Q: What does GGA-PBE give for CsLiCrO4 (cesium lithium chromium oxide) [F-43m] (remark: doubtful)?
A: The mh* (harmonic average over directions) is 2.978 m_e.

Task: estimate the GGA-PBEsol result for ordered W0.75Mo0.25O3 [I4mm] (uniaxial [001] strain of -0.8%) (remark: doubtful).
Answer: mh* (harmonic average over directions) 1.654 m_e

Q: What does r2SCAN meta-GGA give for an atomically thin sheet of SnZnSe2 (tin zinc selenide)?
A: The mh* (harmonic average over directions) is 0.255 m_e.

Task: estimate the GGA-PBEsol result for K2SbNbO6 [Pmm2] (biaxial ε∥ = -3%, (100) plane) (remark: doubtful).
Answer: mh* (harmonic average over directions) 1.151 m_e

Task: estimate the GLLB-SC result for an atomically thin sheet of GeBiSbTe4 (biaxial in-plane strain ε = +0.5%).
Answer: mh* (harmonic average over directions) 0.451 m_e

Q: What does GGA-PBE give for K2PtBr4 (potassium platinum bromide) [P4/mmm] (biaxial ε∥ = +2.4%, (001) plane) (remark: doubtful)?
A: The mh* (harmonic average over directions) is 4.479 m_e.

Task: estimate the DFT-LDA result for ordered Sn0.125Si0.875C [Cm].
Answer: mh* (harmonic average over directions) 0.697 m_e

Q: What does GGA-PBEsol give for ordered Sc0.5Ga0.5N [R-3m] (uniaxial [0001] strain of -1.5%)?
A: The mh* (harmonic average over directions) is 0.643 m_e.

Task: estimate the GGA-PBEsol result for CdS (cadmium sulfide) [P63mc] (same cell size and shape as CdSe).
Answer: mh* (harmonic average over directions) 0.294 m_e
Experimentally, unstrained CdS (wurtzite, P63mc) has a hole mass of 0.8 m_e.

Q: What does r2SCAN meta-GGA give for NaLuS2 (sodium lutetium sulfide) [R-3m] (sheared by +1.2% between the [1-100] and [11-20] axes)?
A: The mh* (harmonic average over directions) is 0.613 m_e, the E_strain is 0.455 meV atom⁻¹ and the τ_shear is 0.562 GPa.

Q: What does DFT-LDA give for LaYSc2O6 (lanthanum yttrium scandium oxide) [Cm] (+2.25% [100] uniaxial strain, lateral dimensions fixed)?
A: The mh* (harmonic average over directions) is 2.217 m_e, the E_strain is 4.154 meV atom⁻¹ and the σ_uniaxial (tensile > 0) is 4.508 GPa.

Q: What does PBE+D3(BJ) give for BiNbC2 (bismuth niobium carbide) [P63mc] (at a pressure of 2 GPa) (remark: doubtful: the gap is so narrow that the bands may be inverted)?
A: The mh* (harmonic average over directions) is 0.302 m_e.

Task: estimate the DFT-LDA result for Cs2Ag2TiSe4 (cesium silver titanium selenide) [P42/mcm].
Answer: mh* (harmonic average over directions) 0.459 m_e

Task: estimate the DFT-LDA result for ScAlO3 [R3c].
Answer: mh* (harmonic average over directions) 1.075 m_e, modulus of rigidity (Hill average) 109.4 GPa, E_Hill 276.5 GPa, second-order elastic constant C11 404.2 GPa and second-order elastic constant C12 188.4 GPa
In the lab, ScAlO3 (perovskite, Pnma) shows a shear modulus of 140 GPa (isotropic aggregate).

Q: What does PBE+D3(BJ) give for AlB3N4 [Imm2] (remark: doubtful)?
A: The mh* (harmonic average over directions) is 1.105 m_e.

Q: What does GGA-PBEsol give for Rb2O6IBr [Cm]?
A: The mh* (harmonic average over directions) is 0.923 m_e, the modulus of rigidity (Hill average) is 15.54 GPa, the E_Hill is 38.12 GPa, the ν (Hill average) is 0.227, the vL (polycrystal) is 3.151 km s⁻¹ and the S-wave velocity of the polycrystalline material is 1.873 km s⁻¹.

Q: What does GGA-PBE give for ordered Sr0.5Ca0.5O [R-3m] (uniaxial [0001] strain of +1.2%)?
A: The mh* (harmonic average over directions) is 0.857 m_e, the E_strain is 1.135 meV atom⁻¹ and the σ_uniaxial (tensile > 0) is 1.917 GPa.

Q: What does DFT-LDA give for ordered Ge0.25Si0.75 [Cm]?
A: The mh* (harmonic average over directions) is 0.187 m_e.

Q: What does GGA-PBEsol give for Sr3HfTi2O9 [P4/mmm] (+2.4% uniaxial strain along [001])?
A: The mh* (harmonic average over directions) is 1.641 m_e, the E_strain is 6.461 meV atom⁻¹ and the σ_uniaxial (tensile > 0) is 6.876 GPa.

Task: estimate the GGA-PBE result for brookite TiO2 (uniaxial [001] strain of -1%).
Answer: mh* (harmonic average over directions) 1.529 m_e, E_strain 0.717 meV atom⁻¹ and σ_uniaxial (tensile > 0) -2.005 GPa
As measured, unstrained TiO2 (anatase, I41/amd) has a hole mass of 0.8 m_e (298 K).

Task: estimate the optB88-vdW result for SnCdO2 (tin cadmium oxide) [P4mm].
Answer: mh* (harmonic average over directions) 0.799 m_e

Task: estimate the GGA-PBE result for ordered Hf0.5Zr0.5O2 [Pc] (at a pressure of 4 GPa) (remark: doubtful).
Answer: mh* (harmonic average over directions) 2.537 m_e

Task: estimate the GGA-PBE result for K2MnPI [Ima2] (+2% biaxial strain in the (100) plane) (remark: not the ground state; doubtful: the gap is so narrow that the bands may be inverted).
Answer: mh* (harmonic average over directions) 2.401 m_e

Q: What does GGA-PBE give for HfWO5 [I4mm] (remark: doubtful)?
A: The mh* (harmonic average over directions) is 1.639 m_e.